DFT results

r2SCAN+rVV10 run on α-cristobalite SiO₂(101) surface with 4.9 single silanol groups/nm², reaction O-Zr(NEtMe)3* + N2H4 → O-Zr(NEtMe)2(NHNH2)* + HNEtMe (co-reactant's ligand exchange; following O-H* + Zr(NEtMe)4 → O-Zr(NEtMe)3* + HNEtMe; the grafted Zr is bonded to one O and one OH of the surface), periodic cell with a 1.63 nm² cross section (remark: this method missed its lab check on barriers; a barrierless path may exist; a higher saddle may lie on the way; a lower path may exist) finished: activation energy from the adsorbed state = 0.70 eV, relative energy of the TS (separated reactants = 0) = -0.24 eV
rev-vdW-DF2//r2SCAN+rVV10 run on Si(110), with one H on each top Si atom, etch step (*Si)(*SiH)2Si• + CH3Cl(g) → (*Si)(*SiH)2SiCl + CH3(g) (the dangling bond taking Cl from CH3Cl), 1.25 nm² cell (remark: r2SCAN+rVV10 missed its lab check on barriers; semilocal DFT tends to lower or remove radicals' barriers) finished: activation energy from the adsorbed state = 0.21 eV, relative TS energy (separated reactants = 0) = 0.00 eV, reverse activation energy relative to the adsorbed products = 0.49 eV, maximum energy increase from any state to any later state along the reaction path, counting desorption = 0.21 eV
rev-vdW-DF2//r2SCAN+rVV10 run on otherwise clean Ge(111)-2×2 with adatoms, reaction I* + H* → HI(g) (recombinative desorption) at an adatom and the nearest rest atom (Ge-I and Ge-H), 1.66 nm² cell (remark: r2SCAN+rVV10 missed its lab check on barriers; no saddle was found) finished: activation energy barrier (Ea) = 1.42 eV
rev-vdW-DF2//r2SCAN+rVV10 run on otherwise bare Si₀.₅Ge₀.₅(001)-2×1 surface, biaxially strained by −2.0% to match the in-plane lattice of Si, reaction OH* → O* + H* (decomposition of an adsorbed fragment; the group's H moves to a surface Si atom that is two bonds from its site, and its O atom bonds to a surface Ge atom that is bonded to its site) at the two atoms of one dimer (Si-OH and Si-H), 2.36 nm² slab cell (remark: r2SCAN+rVV10 missed its lab check on barriers; one random arrangement of the alloy) finished: activation energy barrier (Ea) = 1.39 eV, reverse reaction barrier = 1.14 eV
rev-vdW-DF2//r2SCAN+rVV10 run on hydroxylated monoclinic HfO2(-111), with 2.3 terminal OH and 2.3 bridging OH per nm², reaction O-AlEt2* + H2O → O-AlEt(OH)* + C2H6 (co-reactant's ligand exchange; following O-H* + AlEt3 → O-AlEt2* + C2H6; the grafted Al is bonded to one O and one OH of the surface), 1.31 nm² cell (remark: r2SCAN+rVV10 missed its lab check on barriers; a higher saddle may lie on the way; the barrier may be largely the molecule's release from another site) finished: activation energy from the adsorbed state = 1.00 eV, relative energy of the TS (separated reactants = 0) = -0.29 eV, reverse activation energy relative to the adsorbed products = 2.15 eV